Simulation summary

Within r²SCAN, Cu3BO3 in R-3c is found to have a net spin moment of 0.00 Bohr magnetons per atom.
Within r²SCAN, CaPrMn2O6 in P21/m is found to have an atomic volume of 11.1 Å3/atom.
Within r²SCAN+rVV10, AsTeCl in P3m1 is found to have an E_form of -0.41 eV atom⁻¹.
Within r²SCAN+U, La4Co3O10 in Fmm2 is found to have an E_form of -2.73 eV atom⁻¹.